Crystal	Symmetry	Functional	Energy difference ΔE with respect to the R-3m ordered configuration [meV per atom]
orthorhombic La<sub>2</sub>AsBi	Imma	r²SCAN	26.27